| compound | space group | method | remark | CBM effective mass [m₀] |
|---|---|---|---|---|
| monoclinic AuC4Cs2N4Rb | Cc | HSE06 | - | 1.27 |
| rhombohedral NbRb3Se3Te | R3m | LDA | - | 1.19 |
| rhombohedral O8Rb2Se2Sr | R-3m | AM05 | - | 0.51 |
| Cs3RbPd2Te3Se | P1 | r2SCAN | doubtful | 0.65 |
| monoclinic AsClSe | P2_1/m | r2SCAN | - | 0.57 |
| rhombohedral Lu4O9Sr3 | R3 | r2SCAN | - | 0.42 |
| BiSbNb2O8 | I-4 | MS-B86bl | - | 0.95 |
| tetragonal Al4AsSb3 | P-4m2 | WC | - | 0.13 |